Computed values

formula & space group & system & theory & remark & result \\
\hline
alpha-quartz SiO2 & P3221 & Cr on Si's site, charge +1, spin 1/2, about C2 symmetry, nucleus: O with 2 Si at 1.60 to 1.63 Å, 3.5 Å from the atom with the most spin, mean of 2 alike & HSE06 & - & ¹⁷O A-tensor eigenvalue of smallest magnitude -0.54 MHz; intermediate-magnitude principal value of the ¹⁷O hyperfine tensor -0.63 MHz; principal component of A(¹⁷O) with the largest absolute value -1.90 MHz; core correction A1c to the ¹⁷O Fermi-contact hyperfine coupling 0.11 MHz \\
clean RuAl(110) & - & C atom (in C12H13Ru; bonded to H and 2 C, and to Ru of the surface; one of 2 alike) of reacted (benzene)(1,3-cyclohexadiene)ruthenium (split into C12H13Ru (on Al and Ru) and H (on Ru)), coverage 1.00 per nm² & r2SCAN ΔSCF on r2SCAN+rVV10 geometries & not checked against measurements; other products may be lower & core-level C 1s binding-energy shift (relative to C bonded to H, 2 C and Ru in gaseous Ru(C6H6)(chd), 1.42, 1.42 and 2.21 Å from its heavy neighbours, after adding the adsorbate-free surface's work function) -1.41 eV; initial-state part of the C 1s shift (relative to C bonded to H, 2 C and Ru in gaseous Ru(C6H6)(chd), 1.42, 1.42 and 2.21 Å from its heavy neighbours, after adding the adsorbate-free surface's work function) 0.97 eV; final-state (screening) part of the C 1s shift (relative to C bonded to H, 2 C and Ru in gaseous Ru(C6H6)(chd), 1.42, 1.42 and 2.21 Å from its heavy neighbours, after adding the adsorbate-free surface's work function) -2.38 eV \\
gaseous SbBr2 & - & name: antimony dibromide & ωB97X-D3(BJ) & - & antimony–bromine distance (centre to ligand) 2.469 Å; θ_Br-Sb-Br 98 deg \\
low-density a-InGaZnO4 model with ρ = 5.53 g·cm⁻³ & - & In atom (bonded to 5 O; 1.96 Å from the defect) at an O vacancy (charge +2; the missing O was bonded to 2 In and 2 Zn; nearest metals In at 2.0 Å, Zn at 2.5 Å, In at 2.6 Å, Zn at 3.1 Å and Zn at 3.3 Å) & LAK on r2SCAN geometries & such values missed their lab check, which had only other elements; a learned potential made the glass; includes a lasting rearrangement of the glass & ¹¹⁵In NQCC (C_Q) 103 MHz \\
(01-12) InF3 surface & - & reaction In(CH3)2* + F* → In vacancy + InF(CH3)2(g) at a top In atom (originally bonded to 6 F), 1.17 nm² cell & HSE06-D3(BJ)//r2SCAN+rVV10 & not checked against measurements; a state may be metastable & desorption energy of the etching product 2.71 eV \\
amorphous In-Ga mixed oxide with a molar In-to-Ga ratio of 1:2 & - & Ga atom (neighbours O at 1.85, 1.89, 2.04 and 2.08 Å; H at 1.63 Å; nearest metal Ga at 3.00 Å; 1.63 Å from the defect) at an O vacancy holding one H (charge -1; as H on metal; the missing O was bonded to 2 In and 2 Ga; nearest metals Ga at 1.9 Å, Ga at 2.4 Å, In at 2.5 Å, In at 2.6 Å and In at 2.7 Å) & r2SCAN & such values missed their lab check; a learned potential made the glass; metals trap two of the electrons, and in HSE06 such forms are almost never as stable as charge +1 & gallium-71 quadrupolar coupling C_Q -20.2 MHz; asymmetry parameter η of the electric field gradient tensor 0.44 \\
clean α-Al2O3(0001) surface & - & Ta atom (bonded to 5 Cl, and to 3 O of the surface) of intact adsorbed TaCl5, coverage 0.73 per nm² & r2SCAN ΔSCF on r2SCAN+rVV10 geometries & not checked against measurements; less sure for a transition metal in a compound & Ta 4f7/2 BE shift, initial-state part (reference: Ta bonded to 5 Cl in gas-phase TaCl5) -0.02 eV \\
non-crystalline In–Ga–Zn oxide with [In]:[Ga]:[Zn] = 5:1:3 & - & O atom (bonded to 1 In, 1 Ga and 2 Zn at 1.80 to 2.22 Å), defect-free, quenched sample 2 & HSE06 on r2SCAN geometries & such values missed their lab check; a learned potential made the glass & C_Q (e²qQ/h) of ¹⁷O -2.60 MHz \\
amorphous Ta2O5 with 4.7×10¹⁴ OH/cm² & - & reaction O-H* + MoOF4 → O-MoF4(OH)*, 1.27 nm² cell & r2SCAN+rVV10 & one patch of a glass that a learned potential made; other bonds change too; the slab has a lower form & Bader partial charge on the reacting H atom in the transition-state structure 0.64 e; Bader partial charge on the reacting Mo atom in the transition-state structure 3.09 e \\
sinoite (disilicon dinitride oxide) & - & H interstitial, charge +1 & r2SCAN & - & Bader charge of one N atom 1.0 Å from the defect center -2.04 e; average net Bader charge of 2 silicon atoms at a distance of 2.2 Å from the defect centre 3.12 e; Bader charge of one Si atom 2.3 Å from the defect center 3.12 e; Bader charge of one O atom 2.4 Å from the defect center -1.64 e; Bader charge of one O atom 2.5 Å from the defect center -1.64 e; Bader charge of one O atom 2.7 Å from the defect center -1.64 e \\
Al(CH3)BrCl surface species on an Al3Ti(110) slab with aluminum termination & - & - & rev-vdW-DF2 & - & shortest interfacial Al–Ti bond, adsorbate Al to surface Ti 2.80 Å; shortest aluminum-aluminum bond from adsorbate to surface 2.97 Å; shortest interfacial Br–Al bond, adsorbate Br to surface Al 2.50 Å; shortest interfacial Cl–Al bond, adsorbate Cl to surface Al 2.34 Å; Al–Br bond distance in the adsorbate 2.62 Å; Al–C bond distance in the adsorbate 1.98 Å \\
gaseous Si(CH3)3(OSiH2OSiH2OSiH2OSiH2OCH3) & - & - & ωB97X-D3(BJ) & - & magnitude of the dipole moment 1.43 D \\
a bilayer of α-In2Se3-type Ga2Se3 (fourfold side down) on α-In2Se3-type Ga2Se3 (fourfold side up) in AcBbA BaAcB stacking & - & sites lettered from the bottom, anions in capitals & r2SCAN+rVV10 & not checked against measurements & VB maximum at 0.32 of the Γ-to-M segment (upper vacuum level set to zero) -6.371 eV; layer-projected weight of the valence band maximum (VBM) on layer 1 from the bottom 50 %; layer-projected weight of the valence band maximum (VBM) on layer 2 from the bottom 50 %; CBM at Γ vs. vacuum (top surface) -5.103 eV; CBM weight on layer 1 from the bottom 50 %; CBM weight on layer 2 from the bottom 50 % \\
gaseous TeMeBr & - & name: bromo(methyl)tellurium & CCSD(T)//ωB97X-D3(BJ) & not checked against measurements & vertical ionisation energy (VIE) 8.26 eV; first adiabatic ionization energy 8.24 eV; EA_v 0.50 eV; electron affinity (adiabatic) 1.58 eV; vertical detachment energy of the anion 2.38 eV \\
(111) face of germanium capped with chlorine atoms & - & reaction SiH3(g) + Cl* → SiH3Cl(g) (abstraction by a radical) at a surface Ge atom, 1.25 nm² cell & RPBE//r2SCAN+rVV10 & not checked against measurements; its electronic state is in doubt & ΔE_rxn from the separated reactants to the adsorbed products, prior to desorption -1.26 eV; energy needed to release the adsorbed product into the gas phase -0.09 eV \\
Pbca ZrO2 with 3.12% Ge cation-site substitution and 3.12% uncompensated O-site vacancies & - & stress-free, one quasi-random Zr31GeO62 cell & r2SCAN+rVV10 & not checked against measurements & minimum pseudocubic lattice parameter 5.022 Å; intermediate pseudocubic lattice parameter 5.094 Å; pseudocubic long-axis length 5.264 Å \\
NH-terminated TiN(111) (1 ML of NH on the sites of the next N layer) & - & surface N atom (bonded to 3 Ti, and to Ti of the adsorbate; level with the adsorbate-free surface's top heavy atom) beside the adsorbed product of the step N-H* + TiCl4 → N-TiCl3* + HCl, coverage 1.08 per nm² & r2SCAN+rVV10 & an idealized termination; the product may have lower forms & shortest N–Ti bond length 2.01 Å; length of the longest nitrogen–titanium bond 2.03 Å; substrate–adsorbate bond distance d(N–Ti) 1.95 Å \\
lanthanum-doped Hf0.5Zr0.5O2 in the polar Pca2_1 phase, La on 6.25% of cation sites with compensating V_O on 1.56% of O sites & - & (001) film at +2% biaxial strain, one quasi-random Hf15Zr15La2O63 cell, single domain, axis 1 the long one and 3 along the polarization as counted from fluorite & r2SCAN+rVV10 & - & clamped-ion piezoelectric constant e33 0.56 C/m²; internal-relaxation part of the piezoelectric stress coefficient e33 -2.68 C/m²; clamped-ion elastic stiffness constant c33 404 GPa \\
gas-phase reaction Sn(OEt)2 → Sn(OH)(OEt) + C2H4 & - & - & r2SCAN-D4//PBE0-D3(BJ) & not checked against measurements & enthalpy change of the reaction at 298 K 60.4 kJ/mol \\
bare Cu(111) & - & reaction Si2Cl6 → Si2Cl5* + Cl*, 0.88 nm² cell & rev-vdW-DF2//r2SCAN+rVV10 & r2SCAN+rVV10 missed its lab check on barriers & saddle-point energy relative to the isolated reactants 0.26 eV \\
non-crystalline In–Ga–Zn oxide with [In]:[Ga]:[Zn] = 4:2:3 & - & In atom (bonded to 5 O; to 6 O without the defect; 3.96 Å from the defect) at an O vacancy (charge 0; the missing O was bonded to 1 In and 2 Ga; nearest metals Ga at 1.5 Å, In at 1.7 Å, Ga at 2.9 Å, In at 3.0 Å and Zn at 3.2 Å) & r2SCAN & such values missed their lab check, which had only other elements; a learned potential made the glass & ¹¹⁵In NQCC (C_Q) -286 MHz; asymmetry parameter η of the electric field gradient tensor 0.78 \\
gas-phase dissociation CF3C≡CF⁻ → CF3⁻ + C2F & - & parent molecule: tetrafluoropropyne & ωB97M-V//ωB97X-D3(BJ) & not checked against measurements & reaction energy for dissociation at 0 K 4.32 eV \\
silicon carbide & #186 & Si substituting for C at the (0001) triple Shockley-type stacking fault, (5,3) in Zhdanov notation,, 4H polytype, Zhdanov numbers counted towards the Si face, charge 0 & r2SCAN (VASP) & not checked against measurements & segregation energy at the site closest to the fault plane (relative to the bulk cubic site, negative if bound) 0.006 eV \\
α-Ti & P63/mmc & - & rev-vdW-DF2 & - & phonon cutoff frequency ν_max, excluding LO–TO splitting 282 cm^-1; E_ZPE 0.034 eV/atom; lattice vibrational entropy at T = 298 K per mol of formula units 30.4 J/(mol K) \\
gas-phase reaction e + ReOCl → ReCl + O⁺ + 2e & - & - & B2GP-PLYP-D3(BJ)//ωB97X-D3(BJ) & not checked against measurements; a ground state's spin is unsure & thermochemical reaction threshold ΔE(0 K) 20.48 eV \\
non-crystalline In–Ga–Zn oxide with [In]:[Ga]:[Zn] = 1:3:2 & - & 12 In atoms, defect-free, quenched sample 7 & r2SCAN & not checked against measurements; a learned potential made the glass & rms deviation of per-atom initial-state In 1s shifts from their mean 0.33 eV; lowest In 1s binding energy relative to the mean over In atoms (initial state) -0.49 eV; maximum initial-state In 1s binding-energy shift relative to the mean over these atoms 0.54 eV \\
an isolated pair of neutral Zr and Hg atoms & - & lowest electronic state found, head-on collision, by centre-of-mass energy & scalar-relativistic MP2 & not checked against measurements & distance of closest approach at 1 eV 2.333 Å; distance of closest approach at 3 eV 2.109 Å; distance of closest approach at 10 eV 1.817 Å; distance of closest approach at 30 eV 1.531 Å; distance of closest approach at 100 eV 1.228 Å \\
gas-phase reaction In(OMe)3 → InH(OMe)2 + HCHO & - & - & transition-state theory on r2SCAN-D4//PBE0-D3(BJ) & not checked against measurements & log10 of the high-pressure-limit unimolecular rate constant k∞ in s⁻¹ at 200 °C -0.8; log10 of the high-pressure-limit unimolecular rate constant k∞ in s⁻¹ at 300 °C 1.7; log10 of the high-pressure-limit unimolecular rate constant k∞ in s⁻¹ at 400 °C 3.4 \\
non-crystalline In–Ga–Zn oxide with [In]:[Ga]:[Zn] = 4:1:1 & - & O atom (neighbours Ga at 1.84 Å (which has 5 O), In at 2.06 Å (6 O), In at 2.17 Å (6 O)), defect-free, quenched sample 2 & r2SCAN & not checked against measurements; a learned potential made the glass & ΔEB(O 1s, initial state) with respect to the pristine-film O average -0.28 eV \\
gas-phase reaction Ru(dmpd)2 + H2 → Ru(dmpd)H + Hdmpd & - & dmpd: 2,4-dimethylpentadienyl & CCSD(T)//PBE0-D3(BJ) & not checked against measurements & enthalpy change of the reaction at 298 K 246.2 kJ/mol \\
conversion of the adsorbed amidinate complex Al(Me-amd)Cl2 to surface-bound Al(Me-amd)Cl and Cl species on RhAl(110) terminated by a mixed aluminum–rhodium layer & - & Me-amd: N,N'-dimethylacetamidinate & rev-vdW-DF2 & this method puts whole depositions too far uphill & ΔrE for separately adsorbed species -0.12 eV \\
amorphous In-Zn mixed oxide with a molar In-to-Zn ratio of 1:1 & - & O atom (bonded to 2 In and 2 Zn; 3.11 Å from the defect) at an O vacancy (charge +2; the missing O was bonded to 1 In and 3 Zn; nearest metals Zn at 1.9 Å, In at 2.1 Å, Zn at 2.2 Å, Zn at 3.1 Å and Zn at 3.2 Å) & r2SCAN & not checked against measurements; a learned potential made the glass; without the cell's charged background, about 0.2 eV higher per unit of positive charge; with the core hole its sign may differ & ΔEB(O 1s, initial state) with respect to the pristine-film O average 0.10 eV; initial-state O 1s core-level binding energy shift relative to the same atom in the defect-free structure 0.18 eV \\